Computed values

Within WC, monoclinic cesium silver gold iodide Cs3AgAuI [C2/c] (remark: doubtful: it includes the strain energy of another functional's geometry) is found to have a Cs3Au2I–Cs3Ag2I mixing energy (C2/c endmembers as reference) of 1.026 meV/atom.